At the r²SCAN level, AgBa$_2$F$_8$ (Immm) shows a cell volume per atom of 15.3 Å³/atom.
At the HSE06 level, PdSiSe (Pca21) shows a calculated band gap of 0.44 eV.
At the r2SCAN with independent particles and HSE06's gap level, TiAl$_2$Ca$_3$Si$_3$O$_{13}$F$_2$ (P$\bar{1}$) shows an Abbe's number of 42.8, a polarization anisotropy of the absorption onset of 0.17 eV, an ion-clamped dielectric constant within the independent-particle approximation (IPA) of 3.03, a maximum theoretical power conversion efficiency (PCE) of a solar absorber layer 500 nm thick of 0.0 % and an absorption coefficient at 589 nm of 0.00 per μm.
At the HSE06 level, Mo$_3$WN$_6$ (P6$_3$/mcm) shows a calculated band gap of 0.00 eV.
According to r²SCAN, the (01-11) surface of SrZnBiH (P3m1) (remark: may be polar) has a specific surface energy of 0.71 J/m².
According to r2SCAN+rVV10, for the best-conducting or the mean polarisation, Bi$_2$SnNa$_3$ (Fmm2) (remark: above a zero of ε1 at 0.18 eV that is too damped to count) has a lowest plasmon energy (best-conducting or mean polarization) of 3.58 eV.
According to r2SCAN+U, Ni5O8 (P63mc) has a cell volume per atom of 10.6 Å³/atom.
According to r2SCANh, TiCdK$_2$Se$_4$ (I$\bar{4}$2m) has a total (electronic + ionic) dielectric constant of 8.9.
According to r²SCAN, BeCu$_2$Ni$_2$Lu (Cmmm) has a room-temperature resistivity of 10.2 μΩ-cm.
At the r2SCAN+rVV10 level, Sn$_3$GeTe$_4$ (R3m) shows a bulk modulus K of 37 GPa.
According to r²SCAN, ErCl$_3$ (C2/m) (remark: 4f moments left out) has a net spin moment of 0.00 Bohr magnetons per atom.
According to r²SCAN, Mg$_2$LiN$_2$ (P$\bar{3}$m1) has a shear elastic modulus of 30 GPa and a modulus of elasticity of 82 GPa.
At the r²SCAN level, As2O5 (P41212) shows a κ$_{lat}$ along the a axis at 300 K from the phonon Boltzmann equation in r2SCAN of 3.05 W m-1 K-1, a component of the lattice thermal conductivity tensor along b at 300 K (DFT-r2SCAN, BTE) of 3.05 W m-1 K-1, a r2SCAN BTE lattice thermal conductivity along c at 300 K of 8.67 W m-1 K-1, a phonon mean free path at which the normalized cumulative κ$_L$ reaches 0.5 (BTE with r2SCAN, T = 300 K) of 18.2 nm, a directionally averaged lattice thermal conductivity κ$_l$ at 300 K for a monoisotopic composition (Peierls–Boltzmann equation, r2SCAN) of 4.94 W m-1 K-1 and a relative weight of four-phonon processes in the scattering of heat-conducting phonons at 300 K (r2SCAN Boltzmann transport) of 14.7 %.
According to r2SCAN+rVV10, CaAs$_2$O$_6$ (P$\bar{3}$1m) has a bulk modulus K of 138 GPa.
At the r²SCAN level, ZrNb6S8 (P-6m2) shows a cell volume per atom of 16.9 Å³/atom.
According to r2SCAN+rVV10, NbOF (P6$_3$mc) has a density of 5.86 g/cm³, a formation energy ΔE$_{cp}$ relative to the most competing phases of 245 meV atom⁻¹ and an atomisation energy per atom of 6.14 eV/atom.
At the r2SCAN+U level, GaIn$_2$Cu$_3$O$_6$ (C2/m) shows a cell volume per atom of 12.7 Å³/atom.
At the r²SCAN level, Tl$_2$ZnHgLa$_2$Sr$_2$ (P$\bar{4}$m2) shows a cell volume per atom of 30.8 Å³/atom.
At the r²SCAN level, NbTiNdO$_6$ (P3) (remark: 4f moments left out) shows a net spin moment of 0.00 Bohr magnetons per atom.
According to HSE06, Tl2Zn3Te4 (P-3m1) has a calculated E$_g$ (direct) of 0.42 eV.
According to r²SCAN, ZrSc$_6$N$_7$ (I4/mmm) has a ΔH$_f$ of -2.17 eV/atom.
At the r²SCAN level, MoTa (Imma) shows a shear elastic modulus of 98 GPa and a modulus of elasticity of 258 GPa.
According to Boltzmann equation in PET-MAD, on a structure that the potential relaxed and DFT didn't, TlPb3Cu2GaSiO8 (P-1) (temperature: 300) has a mean phonon thermal conductivity κ$_{ph}$ at 300 K from the Peierls-Boltzmann equation with a learned interatomic potential of 0.52 W m-1 K-1, a lattice contribution to the thermal conductivity at 300 K, maximum over all directions (Boltzmann transport, machine-learnt potential) of 0.70 W m-1 K-1, a min. principal κ$_L$ (300 K, BTE, MLIP) of 0.35 W m-1 K-1, a MLIP-based Boltzmann-transport lattice thermal conductivity anisotropy (highest/lowest direction) at 300 K of 2.00, an isotopically pure mean κ$_L$ at 300 K (MLIP, BTE) of 0.52 W m-1 K-1 and a MLIP-predicted mean relative line width of the phonon modes at 300 K from the Peierls-Boltzmann equation of 5.13 %.
At the r²SCAN level, CaGa2Si2As2 (R-3m) shows a net spin moment of 0.00 Bohr magnetons per atom.